a shorted capacitor of polar (Pca21) Hf0.5Zr0.5O2 (001) between O-ended RuO2(100) electrodes, 8 cation planes thick, ordered alloy, rutile RuO2 strained to fit the film, abrupt single-domain model, polarization counted from cubic fluorite, with 1/2 O removed and 1/2 F added for each outermost cation at its top interface, at the top electrode
functional: PBEsol on r2SCAN+rVV10 geometries
remark: the same calculation in r2SCAN+rVV10 missed its lab check; an electrode reconstructed; sensitive to spin; includes any change in the interface's bonding
change in electron Schottky barrier height on polarization reversal (P away from minus toward the electrode): 0.83 eV

anatase titania (No. 141), point defect Co$_{\mathrm{Ti}}$, charge +2, spin 3/2, about C1 symmetry, nucleus: O with 3 Ti at 1.91 to 2.00 Å, 4.21 Å from the atom with the most spin, mean of 2 alike
functional: PBEsol on HSE06 geometries
remark: a lower, rearranged state exists; another electronic state than HSE06's; the sign means little, as η is near 1
e²qQ/h for ¹⁷O: -0.90 MHz

SiIN(C(CH$_{3}$)(NCH(CH$_{3}$)$_{2}$))(CH(CH$_{3}$)$_{2}$) adsorbed at the CoSi$_{2}$(110) facet with mixed cobalt and silicon termination
functional: rev-vdW-DF2
remark: this method missed its lab check
formation energy with gas-phase CH$_{4}$, NH$_{3}$, SiH$_{4}$, HI and H$_{2}$ molecules as reference: 3.97 eV

an extra K atom in amorphous Sc2O3, charge +1, mean over cells' lowest sites
functional: r2SCAN meta-GGA
remark: this method missed its lab check; a learned potential made the glass
distance from K to its nearest neighbor: 2.44 Å

gas-phase proton-transfer reaction MoO$_{2}$Br$_{2}$ + PH$_{3}$ → MoO$_{2}$(PH$_{2}$)Br + HBr
functional: PW6B95-D3(BJ)//ωB97X-D3(BJ)
remark: the same calculation in ωB97M-V missed its lab check on transition metals' reaction enthalpies
ΔH of reaction at 298 K: 83.9 kJ/mol

monoclinic ZrO2 (P21/c), C on O's site next to Cl on O's site, in its lowest form at each charge
functional: HSE06 hybrid DFT
remark: not checked against measurements
lowest principal value of the force dipole tensor at defect charge q = -1, Fermi level at the top of the valence band (positive when it dilates the crystal): 9.5 eV
middle eigenvalue of the elastic dipole tensor, charge state -1, E$_{F}$ at the valence band maximum (positive for lattice expansion): 22.0 eV
P$_{1}$ in the -1 charge state for E$_{F}$ = E$_{v}$ (elastic dipole principal values ordered P$_{1}$ ≥ P$_{2}$ ≥ P$_{3}$, positive for dilatation of the crystal): 30.0 eV

theta-aluminum oxide, diffusion of interstitial Sn, path: the lowest for long-range travel along one line, charge 0
functional: GGA-PBEsol
remark: not checked against measurements
E$_{m}$: 0.51 eV

a Si dangling bond (backed by two Si and one Ge) with added F near the interface of nitrided SiO2 on Si0.75Ge0.25(110) strained to Si, 0.7 Å into the Si0.75Ge0.25 from interface 1
functional: r2SCAN meta-GGA
remark: one site in one model; the site was built around H, so may be tight; a lower structure may be missing; not checked against measurements
fluorine binding energy relative to the interstitial 9.4 Å inside Si$_{0.75}$Ge$_{0.25}$, with the Fermi level at the valence band maximum of Si$_{0.75}$Ge$_{0.25}$ (positive if bound): 2.87 eV
energy gained by moving F from an interstitial site 9.4 Å into Si$_{0.75}$Ge$_{0.25}$ to the bound site, E$_{F}$ at the gap centre of Si$_{0.75}$Ge$_{0.25}$: 3.14 eV
binding energy of F (positive for bound) referenced to the F interstitial 9.4 Å deep in Si$_{0.75}$Ge$_{0.25}$, E$_{F}$ at the conduction-band minimum of Si$_{0.75}$Ge$_{0.25}$: 2.78 eV

rutile GeO2 (P42/mnm), Zn on Ge's site, net spin 1 μB at charge -1 and 0 μB at charge -2
functional: HSE06 hybrid DFT
remark: such values missed their lab check
lattice relaxation energy in charge state -1, starting from the relaxed structure of charge state -2: 0.69 eV
S (q = -1, from the q = -2 geometry): 9.7
ħω_eff, charge state q = -1, along the -1/-2 configuration coordinate: 59 meV
lattice relaxation energy in charge state -2, starting from the relaxed structure of charge state -1: 0.74 eV
S (q = -2, from the q = -1 geometry): 10
ħω_eff, charge state q = -2, along the -1/-2 configuration coordinate: 63 meV

fluorinated wurtzite-phase ZnO(10-10) carrying 11.9 F/nm², surface Zn atom (bonded to 2 O and 2 F, and to F of the adsorbate; 2.7 Å below the adsorbate-free surface's top heavy atom) beside reacted XeF2 (split into FXe (on O) and F (on Zn)), coverage = 0.75/nm2
functional: PBEsol ΔSCF on r2SCAN+rVV10 geometries
remark: its lab check passed, but had no case like this; the surface is metastable, as it has a lower form; its calibration, in a metal, may not carry over; other products may be lower
Zn 2p3/2 binding energy (referenced to the vacuum level of the adsorbate-free surface, calibrated to one measured line): 1028.28 eV

indium zinc oxide (amorphous, 2 In per 1 Zn), In atom (bonded to 5 O and 1 H; to 6 O without the defect; 2.40 Å from the defect) at an O vacancy holding two H (charge 0; as two H on metals; the missing O was bonded to 4 In; nearest metals In at 1.7 Å, In at 2.4 Å, In at 2.4 Å, In at 2.8 Å and Zn at 3.7 Å)
functional: r2SCAN meta-GGA
remark: such values missed their lab check, which had only other elements; a learned potential made the glass; includes a lasting rearrangement of the glass
quadrupole coupling constant C_Q of ¹¹⁵In: -87 MHz
quadrupolar asymmetry parameter η$_{Q}$: 0.64

indium gallium oxide (amorphous, 1 In per 2 Ga), In atom (bonded to 6 O at 2.10 to 2.33 Å), quenched structure 4, no defects
functional: r2SCAN meta-GGA
remark: such values missed their lab check, which had only other elements; a learned potential made the glass
quadrupole coupling constant C_Q of ¹¹⁵In: -154 MHz
quadrupolar asymmetry parameter η$_{Q}$: 0.37